Simulation summary

conversion of [Zr(OH)2(H2O)6]²⁺ to [Zr(C6H5O3)(OH)(H2O)4]²⁺ in water with uptake of one C6H6O3 and loss of 3 H2O, ligand, in any protonation state: maltolate by PBE0-D3(BJ)/SMD//B3LYP-D4 with no outer waters (remark: not checked against measurements, and ωB97M-V/SMD's mean absolute error on binding constants is 9.3 log units) -> log Keq at 25 °C 12.9
the aqueous equilibrium [Hf(OH)6]²⁻ + C6H6O ⇌ [Hf(C6H5O)(OH)5]²⁻ + H2O, ligand, in any protonation state: phenolate by ωB97M-V/SMD//B3LYP-D4 with 12 explicit outer waters plus a DLPNO-CCSD(T) correction found without them (remark: not checked against measurements, and ωB97M-V/SMD's mean absolute error on binding constants is 2.5 log units; a structure keeps a stray imaginary mode) -> log Keq at 25 °C 5.6